DFT results

CuAgBaSe2 (space group No. 67) was studied in r2SCAN+D3(BJ), where its average electron effective mass equals 0.48 m₀.
Within GGA-PBEsol, NaLiB2C2 (space group P-6m2) (+2% uniaxial strain along [0001]) is found to have a computed energy gap of 0.65 eV.
AlAg2Ni3 (space group No. 12) was studied in r²SCAN, where its E_f equals 0.01 eV per atom.
Within GGA-PBEsol, Gd2B3C2 (space group No. 65) (ε_[001] = +0.75%, uniaxial) is found to have an electronic density of states near the Fermi level (within about 0.2 eV) of 0.326 states/eV per atom, a spin polarization near the Fermi level of -6.34 %, a largest local magnetic moment (spin contribution) of 6.930 μB, an elastic strain energy of 0.402 meV/atom and a σ (uniaxial, tension positive) of 1.514 GPa.
Mg3Zr2Hf (space group No. 139) was studied in PET-OMAD-S (machine-learned potential), where its cell volume per atom equals 20.9 Å^3/atom.
Within HSE12s, Ga2AgBa (space group No. 63) is found to have an electronic density of states near the Fermi level (within about 0.2 eV) of 0.429 states/eV per atom.
Within r²SCAN, Sr2Sc2Se5 (space group Ima2) is found to have an average electron effective mass of 0.50 m₀.
Co8BC3 (space group No. 12) (spin-restricted) was studied in optB86b-vdW (remark: doubtful: it includes the strain energy of another functional's geometry), where its total energy with respect to the ferromagnetically initialised solution equals 0.09 meV per Co atom.
AuCaP (space group No. 119) was studied in GGA-PBEsol, where its electronic density of states near the Fermi level (within about 0.2 eV) equals 0.267 states/eV per atom, its polycrystalline shear modulus in the Voigt-Reuss-Hill approximation equals 27.55 GPa, its polycrystalline Young's modulus (Hill) equals 74.27 GPa, its C11 equals 110.5 GPa, its C12 equals 53.41 GPa and its C13 equals 63.87 GPa.
Within mBEEF, AlCuAgMn (space group No. 216) ((001)-plane biaxial strain: -2%) is found to have a magnetization M of 0.99 μB per atom.
Within r²SCAN, Cu2Ga2Sr3O5Se2 (space group No. 139) is found to have a lattice parameter a of 3.918 Å, a c-axis length of 27.38 Å, a mass density of 6.062 g cm⁻³, a mean nearest-neighbor separation of 2.237 Å, a shortest Se–X distance (X in the first shell) of 2.492 Å and a longest Se bond length in the first coordination shell of 2.492 Å.
Within DFT-LDA, PbSr5Se6 (space group No. 162) is found to have an E_f of -1.90 eV per atom.
Ni2Sc2Se7 (space group No. 227) was studied in PET-OMAD-S (machine-learned potential), where its polycrystalline shear modulus in the Voigt-Reuss-Hill approximation equals 26.06 GPa, its polycrystalline Young's modulus (Hill) equals 71.33 GPa, its C11 equals 122.8 GPa, its C12 equals 74.34 GPa, its C44 equals 27.36 GPa and its Hill-averaged Poisson ratio equals 0.369.
Within DFT-LDA, cubic zinc peroxide is found to have a computed minimum direct energy gap of 2.241 eV.
Within r²SCAN, SnMnNa2Te4 (space group No. 81) (remark: doubtful: it relaxed to a cell whose proportions differ from the given one's by over 8%) is found to have an E_f of -0.67 eV per atom.
naphthalene (C10H8) (under 1 GPa pressure) was studied in rVV10 (remark: without LO-TO splitting), where its highest Γ-point phonon frequency equals 3124 1/cm.
AlBiCu2Se4 (space group No. 121) was studied in r²SCAN, where its hole effective mass m_h* harmonically averaged over directions equals 0.560 m₀.
SrBa2I6 (space group No. 189) (ε_[11-20] = +1.6%, uniaxial) was studied in r²SCAN, where its cell volume per atom equals 41.2 Å^3/atom.
Within DFT-LDA, Pb3STeSe (space group No. 12) ((100)-plane biaxial strain: +1.2%) is found to have a computed energy gap of 0.35 eV.
ordered AuAlSe0.5S1.5 (space group No. 5) was studied in PBEsol+D3, where its computed minimum direct energy gap equals 1.885 eV.
Within PBEsol+DMFT, FeCo3N (space group Pm-3m) (+1.2% uniaxial strain along [110]) is found to have a long-time d-shell moment in the paramagnet (maximum over sites) of 2.817 μB and a largest instantaneous d-shell moment m_inst of 2.937 μB.
InAuPd4 (space group No. 12) ((001)-plane biaxial strain: +1.6%) was studied in GGA-PBEsol, where its cell volume per atom equals 15.8 Å^3/atom.
RuTi7 (space group No. 139) was studied in HISS, where its electronic density of states near the Fermi level (within about 0.2 eV) equals 1.060 states/eV per atom.
C8H9NOTe (space group No. 2) (under 1.5 GPa pressure) was studied in rVV10, where its computed minimum direct energy gap equals 2.317 eV.
Ti2SiSbTe2 (space group No. 115) was studied in rVV10 (remark: without LO-TO splitting), where its highest Γ-point phonon frequency equals 267 1/cm.
Within HSE, AlAgSiTe4 (space group No. 82) (+2.4% strain along [001], no Poisson relaxation) is found to have a mean nearest-neighbor separation of 2.594 Å, a shortest Ag–X distance (X in the first shell) of 2.824 Å and a longest Ag bond length in the first coordination shell of 2.824 Å.
Within PBEsol+D3(BJ), MgAlInS2Te2 (space group C2) (on the lattice of CdAlInS2Te2) is found to have a hole effective mass m_h* harmonically averaged over directions of 0.354 m₀.
Within GGA-PBEsol, FePdSrAs2 (space group No. 22) is found to have an electronic density of states near the Fermi level (within about 0.4 eV) of 0.579 states/eV per atom and a largest local magnetic moment (spin contribution) of 2.264 μB.
Within PET-OMat-S (machine-learned potential), FeMoTi6 (space group No. 139) (remark: without LO-TO splitting) is found to have a highest Γ-point phonon frequency of 283 1/cm.
Al4Cu5Pt (space group No. 156) was studied in HSE, where its cell volume per atom equals 13.9 Å^3/atom.
Ru2ScKO6 (space group No. 123) (under 6 GPa pressure) was studied in r²SCAN, where its cell volume per atom equals 11.2 Å^3/atom.
AlSc4Mg3 (space group No. 123) was studied in HSE, where its minimum optical phonon frequency ω_min at the Γ point (imaginary modes negative) equals 103.2 1/cm.